Calculations on a (001)-oriented surface of orthorhombic BaAu2SiSe4 in I222, no. 23 (12.4 Å film) with PBEsol+D3(BJ) yield a VBM depth below vacuum of 5.26 eV.

Calculations on monoclinic Zr2NiS4 in Cm, no. 8 with GFN1-xTB (tight binding) (remark: doubtful: it relaxed to a cell whose proportions differ from the given one's by over 8%) yield a calculated maximum gap around the Fermi energy of 0.275 eV and a calculated energy gap between occupied and unoccupied states of 0.275 eV.

With GGA-PBEsol, we obtain for neutral antisite P on the Al sublattice in orthorhombic Ga3AlN2P2 in Amm2, no. 38 (32-atom cell) a calculated energy gap between occupied and unoccupied states of 0.059 eV.

With GAM, we obtain for rhombohedral K2PbW2O8 in R-3m, no. 166 an atomic volume of 17.9 Å^3/atom.